Simulation summary

1. CuO (copper oxide), two-dimensional structure, in the unit cell of SnO: GGA-PBEsol mean distance to the nearest neighbour 1.912 Å, mean distance from the Cu site to its 4 nearest neighbours 1.912 Å
2. rock-salt NbC [Fm-3m], (001) biaxial strain, ε = +1.5%: MEAM (force field) lowest optical phonon at the zone centre (negative if imaginary) 508.6 cm⁻¹
3. BaSnHf2O6 [Pmm2]: r2SCAN+rVV10 (remark: doubtful: it includes the strain energy of another functional's geometry) energy of formation -3.32 eV per atom
4. ordered Mg0.375Zn0.625O [Pm]: MACE-MPA-0 (machine-learned potential) energy of formation -2.02 eV per atom